Compound, Symmetry, System, Functional, E_vac − E_VBM [eV]
(10-10)-oriented trigonal GaAl2N3 surface, P31m, 4.7 Å slab, hybrid DFT (HSE06), 6.07
(010)-oriented monoclinic CaO2 surface, C2/c, 3.5 Å slab, DFT (r2SCAN), 5.47